{"formula": "Sr3Ca5Mn8O24", "sg": "Pm", "case": "(011) surface", "xc": "r2SCAN", "remark": "may be polar", "E_surf [J/m²]": 1.54}
{"formula": "orthorhombic ZrVZn", "sg": "Pmma, #51", "xc": "r2SCAN", "mean atomic volume [Å³/atom]": 16.7}
{"formula": "cubic TiSn3Sb5", "sg": "P-43n, #218", "xc": "r2SCAN+rVV10", "crystallographic density Dx [g/cm³]": 6.85, "decomposition energy ΔEd (compound minus competing phases) [meV/atom]": 23, "cohesive energy [eV/atom]": 3.39, "D(EF) [per eV per atom]": 0.27}
{"formula": "trigonal Zn2InAlS5", "sg": "P31m, #157", "xc": "optB86b-vdW", "mean atomic volume [Å³/atom]": 20.4}
{"formula": "Mn2CoGa", "sg": "P4/mmm", "case": "(111) surface", "xc": "r2SCAN", "E_surf [J/m²]": 1.77}
{"formula": "ZnNb2Te4", "sg": "Cm", "xc": "the learned potential PET-MAD, at its own relaxed structure and not DFT's", "MLIP-relaxed volume [Å³/atom]": 26.37, "MLIP formation energy (MLIP-relaxed structures) [eV/atom]": -0.485, "energy relative to competing phases from a machine-learning potential at its own optimized geometries [meV/atom]": 85}
{"formula": "monoclinic Fr2BiCu3F11", "sg": "Cm, #8", "xc": "r2SCAN+U", "crystallographic density Dx [g/cm³]": 5.87, "decomposition energy ΔEd (compound minus competing phases) [meV/atom]": 26}
{"formula": "Zr2Ta8Mn9", "sg": "I4/mmm", "xc": "r2SCAN", "shear modulus [GPa]": 99, "Young's modulus E [GPa]": 252}
{"formula": "monoclinic Rb2ZnSb2Te5", "sg": "C2/m, #12", "xc": "HSEsol", "energy release (−ΔE) on reactive uptake of O2 [eV per molecule]": 4.21}
{"formula": "tetragonal Zn2HfO4", "sg": "P4_122, #91", "xc": "r2SCAN", "crystallographic density Dx [g/cm³]": 7.56, "decomposition energy ΔEd (compound minus competing phases) [meV/atom]": 77, "cohesive energy [eV/atom]": 5.44}
{"formula": "GaTi3O6", "sg": "P-1", "xc": "r2SCAN+U", "crystallographic density Dx [g/cm³]": 4.46, "decomposition energy ΔEd (compound minus competing phases) [meV/atom]": 74, "D(EF) [per eV per atom]": 0.10}
{"formula": "V2Cr2GaAl", "sg": "P3m1", "case": "(01-11) surface", "xc": "r2SCAN", "E_surf [J/m²]": 2.24}
{"formula": "orthorhombic dicalcium cuprate", "sg": "Immm, #71", "xc": "spin-polarised G0W0@HSE06 (with r2SCAN+U's spin-orbit coupling added)", "conduction band edge spin splitting (HSE06+G0W0 with SOC) [eV]": 0.00, "G0W0(HSE06) quasiparticle gap including SOC [eV]": 3.97, "energy of the lowest unoccupied d state above the CBM (G0W0 on HSE06, with SOC) [eV]": 0.30}
{"formula": "Bi2Fe2O7", "sg": "Ima2", "xc": "HSE06", "calculated Eg (direct) [eV]": 0.72}
{"formula": "rhombohedral lanthanum oxide(0001) surface", "sg": "R-3c, #167", "xc": "r2SCAN", "E_surf [J/m²]": 1.04}
{"formula": "trigonal Ta2Co9Si", "sg": "P-3m1, #164", "xc": "r2SCAN", "shear modulus [GPa]": 91, "Young's modulus E [GPa]": 241}
{"formula": "ScIn4N5", "sg": "Pnnm", "xc": "r2SCAN", "mean atomic volume [Å³/atom]": 15.4}
{"formula": "cubic Rb2PtHg", "sg": "Fm-3m, #225", "xc": "r2SCAN", "crystallographic density Dx [g/cm³]": 7.08, "cohesive energy [eV/atom]": 1.93}
{"formula": "Mg2MoSe3", "sg": "P-1", "xc": "r2SCAN+rVV10", "total magnetic moment per atom [Bohr magnetons per atom]": 0.00}
{"formula": "tetragonal La3Mn2N6(112) surface", "sg": "I4/mmm, #139", "xc": "r2SCAN", "E_surf [J/m²]": 1.05}
{"formula": "monoclinic HfTi2O6", "sg": "C2/c, #15", "xc": "r2SCAN", "mean atomic volume [Å³/atom]": 11.2}
{"formula": "hexagonal Mg2B5", "sg": "P6/m, #175", "xc": "r2SCAN", "heat of formation [eV/atom]": -0.14}
{"formula": "rhombohedral MgMo2CN2", "sg": "R-3m, #166", "xc": "r2SCAN", "incompressibility [GPa]": 291}
{"formula": "tetragonal SrVN2", "sg": "P4/nmm, #129", "case": "u: 3.0, double counting: following, bands: pbesol, kelvin: 600", "xc": "PBEsol+DMFT at 600 K with U = 3 eV", "magnetic-ion contribution to the states at the poorer edge of the DMFT gap (0 if there is no gap or a wide band sets it) [%]": 0.00}